First-principles data

zinc-blende GaAs (F-43m), As on Ga's site next to a vacancy of Ga, charge -2, spin 1/2, about Cs symmetry, nucleus: As with 2 Ga at 2.47 Å and 1 As at 2.50 Å, 4.36 Å from the atom with the most spin / HSE06 (remark: the isotropic part lacks core polarization; in a test radical the isotropic part was over 25% off the all-electron value) / ⁷⁵As isotropic hyperfine coupling constant a_iso -44.6 MHz / ⁷⁵As anisotropic hyperfine constant b (A∥ = a + 2b) 43.3 MHz